Computed values

[r²SCAN] SrRh2SnAs in P4/nmm: nearest neighbours (Rh–As) = 2.45 Å, nearest neighbours (Rh–Sn) = 2.69 Å, nearest neighbours (Sr–Rh) = 3.29 Å
[r²SCAN] wurtz-stannite Li2CdGeS4: hole mass (along a) = 0.73 m_e, hole mass (along c) = 3.3 m_e, hole mass (along b) = 5.2 m_e
[r²SCAN] ordered Hf0.5Zr0.5C in No. 166: interband ε2 (0.5 eV) = 29, interband ε2 (0.75 eV) = 31, interband ε2 (1 eV) = 25, interband ε2 (1.25 eV) = 20, interband ε2 (1.5 eV) = 17, interband ε2 (2 eV) = 15
[r2SCAN with spin–orbit coupling] antimony selenide (Sb2Se3) in No. 167: valence spin splitting = 0.00 meV, valence spin splitting coefficient α = 0.00 eV Å, conduction spin splitting = 0.00 meV, conduction spin splitting coefficient α = 0.00 eV Å
[r2SCAN+U] K3CoF6 in C2/m: electron density of states mass = 27 m_e, effective density of conduction states at 300 K = 3.6e+21 per cm³, distance to the next conduction band of its spin = 0.19 eV, hole density of states mass = 24 m_e, effective density of valence states at 300 K = 2.9e+21 per cm³, distance to the next valence band of its spin = 0.06 eV
[r²SCAN] Sr2Rh4ZnAs3 in No. 115: unscreened plasma energy of free electrons = 3.58 eV, least unscreened plasma energy over polarisations = 3.41 eV, lowest plasmon = 14.36 eV, plasmonic quality −ε1/ε2 at 633 nm = 0.03, sunlight absorbed by an opaque piece = 44 %, daylight through a 10 nm film = 29 %
[r²SCAN] Zn(AsF6)F in No. 74: mean Bader basin volume (Zn) = 8.9 Å³, mean Bader basin volume (As) = 5.0 Å³, mean Bader basin volume (F) = 14.6 Å³
[r2SCAN+U+rVV10] Pb2MnI6 in No. 162: band centre from the valence band top (filled shells, I 5p) = -1.69 eV